formula, symmetry, case, theory, result
silicon carbide, "P63mc, No. 186", "interstitial Na atom at an edge-type threading dislocation (a-type), 4H polytype, Burgers vector 1/3⟨11-20⟩, line along [0001], glide plane (1-100), lowest core structure found, one defect per 10.1 Å of line", DFT (r2SCAN), "distance from Na to its nearest atom (in the bulk, charge +1) 2.09 Å; Löwdin charge of Na (in the bulk, charge +1) 0.82 e"
cadmium telluride, "F-43m, No. 216", "Na substituting for Cd at an undissociated screw dislocation, Burgers vector 1/2⟨110⟩, line along ⟨110⟩, core structure: shuffle set, in the middle of a six-membered ring, one defect per 18.5 Å of line", DFT (r2SCAN), "distance from Na to its nearest atom (in the bulk, charge -1) 2.95 Å; Löwdin charge of Na (in the bulk, charge -1) 0.60 e"